DFT results

Q: What does DFT (LDA) give for Ga4NP2As (I-42m) (+3.6% shear strain between [110] and [001])?
A: The energy difference ΔE with respect to the unstrained lattice is 5.709 meV per atom and the τ is 2.870 GPa.

Q: What does PET-MAD-S 1.6 (machine-learned potential) give for HfPdGeSi (Pmn2_1)?
A: The G_Hill is 21.28 GPa, the isotropic Young's modulus in the Voigt–Reuss–Hill (VRH) scheme is 60.34 GPa, the VRH Poisson's ratio is 0.418, the speed of sound (longitudinal, polycrystalline) is 4.036 km s⁻¹, the transverse wave speed c_T in a polycrystalline solid is 1.517 km s⁻¹ and the Debye temperature from elastic constants is 198.1 K.

Q: What does MS2 give for ordered Hf0.5Zr0.5In0.5Al0.5 (P4mm) (on the lattice of HfTiInAl)?
A: The calculated band gap E_g is 0.0 eV.

Q: What does hybrid DFT (HSE06) give for Al3NPAs (P3m1) (-0.5% biaxial strain in the (11-20) plane)?
A: The calculated band gap E_g is 0.2 eV.

Task: estimate the vdW-DF-cx result for Cs2LiAlCl6 (Fm-3m) (+1.5% biaxial strain in the (111) plane).
Answer: energy difference ΔE with respect to the unstrained lattice 2.170 meV per atom and half-trace of the in-plane stress tensor (compression negative) 0.896 GPa

Q: What does DFT (LDA) give for Na2AuAs (Cmcm) (remark: doubtful: it includes the strain energy of another functional's geometry)?
A: The formation energy per atom is -0.5 eV/atom.

Q: What does DFT (r2SCAN) give for ordered In0.5Ga0.5As0.75P0.25 (R3m)?
A: The formation energy per atom is -0.2 eV/atom.

Q: What does PBE0 give for ordered Cs0.5K0.5Se3At (R3)?
A: The calculated band gap E_g is 2.9 eV.

Task: estimate the DFT (LDA) result for Pt2Si (Fm-3m).
Answer: density of states within about 0.2 eV of the Fermi energy 0.556 states/eV per atom and Fermi-surface average of v_F 5.058 10⁵ m/s

Q: What does PET-OMAD-S (machine-learned potential) give for BiInS3 (P2_1/m)?
A: The cell volume per atom is 25 Å3/atom.

Task: estimate the WC result for LaSc3S4 (Pm-3m) (-1.5% biaxial strain in the (001) plane).
Answer: cell volume per atom 19 Å3/atom

Q: What does DFT (PBEsol) give for CuPtSn8 (C222)?
A: The cell volume per atom is 23 Å3/atom.

Task: estimate the DFT (PBEsol) result for NbAl3 (R-3m).
Answer: density of states within about 0.4 eV of the Fermi energy 0.548 states/eV per atom, G_Hill 73.02 GPa, isotropic Young's modulus in the Voigt–Reuss–Hill (VRH) scheme 184.6 GPa, frequency of the highest optical mode at Γ in the computed cell 347.1 cm-1, VRH Poisson's ratio 0.264 and speed of sound (longitudinal, polycrystalline) 7.014 km s⁻¹

Task: estimate the MEAM (force field) result for L10 FePt (P4/mmm) (remark: without LO-TO splitting).
Answer: ω_max(Γ) 224 cm-1

Q: What does PET-OMat-S (machine-learned potential) give for ordered AlP0.6Sb0.4 (R3m) (-4.5% biaxial strain in the (10-10) plane, other dimensions held) (remark: without LO-TO splitting)?
A: The ω_max(Γ) is 471 cm-1.

Q: What does DFT (PBEsol) give for Ru2Co3 (C2/m)?
A: The cell volume per atom is 12 Å3/atom.

Q: What does DFT (PBEsol) give for Sr2CaCu (P4mm)?
A: The K_0 is 21 GPa.

Q: What does revPBE0 give for Ga2AlNP2 (I-4m2) (-3% uniaxial strain along [001])?
A: The calculated direct band gap is 2.503 eV.

Task: estimate the DFT (r2SCAN) result for NiCu3Al2 (Cmmm).
Answer: cell volume per atom 12 Å3/atom

Q: What does MACE-MPA-0 (machine-learned potential) give for Cd4Bi2O (I4/mmm) (remark: without LO-TO splitting)?
A: The ω_max(Γ) is 315 cm-1.

Task: estimate the DFT (PBEsol) result for NaCd2GaSe4 (I-4) (remark: without LO-TO splitting).
Answer: ω_max(Γ) 237 cm-1

Task: estimate the rVV10 result for Li2HfCl6 (R-3) (-3% uniaxial strain along [11-20]) (remark: without LO-TO splitting).
Answer: ω_max(Γ) 326 cm-1

Task: estimate the DFT (LDA) result for NaAlAsH (P6_3mc) (at 3 GPa).
Answer: calculated band gap E_g 1.8 eV

Task: estimate the hybrid DFT (HSE06) result for Cu3AsS4 (P-43m) (+2.4% biaxial strain in the (001) plane) (remark: without LO-TO splitting).
Answer: ω_max(Γ) 348 cm-1

Q: What does mBEEF give for V2CoSi2 (Immm)?
A: The density of states within about 0.2 eV of the Fermi energy is 0.736 states/eV per atom.

Q: What does SCAN+rVV10 give for Sn3Te2I2 (C2/m)?
A: The average electron effective mass is 0.22 m_e.

Q: What does DFT (PBEsol) give for BaAgGe3 (Fmm2)?
A: The density of states within about 0.4 eV of the Fermi energy is 0.279 states/eV per atom and the frequency of the highest optical mode at Γ in the computed cell is 204.6 cm-1.

Task: estimate the hybrid DFT (HSE06) result for Cu3InAl2 (P4/mmm) (remark: without LO-TO splitting).
Answer: ω_max(Γ) 285 cm-1

Q: What does PBEsol+SOC give for MnNiCu2 (I4/mmm)?
A: The density of states within about 0.2 eV of the Fermi energy is 0.455 states/eV per atom, the maximum local spin moment is 3.473 μ_B and the largest single-atom μ_orb (magnitude) is 0.025 μ_B.

Q: What does mBEEF give for YHfB4 (Immm)?
A: The cell volume per atom is 11 Å3/atom.

Task: estimate the SCAN result for InGa2P2As (I-4m2) (at 0.5 GPa).
Answer: calculated band gap E_g 1.1 eV

Q: What does DFT (r2SCAN) give for SrBi2In2O7 (R32)?
A: The formation energy per atom is -1.7 eV/atom.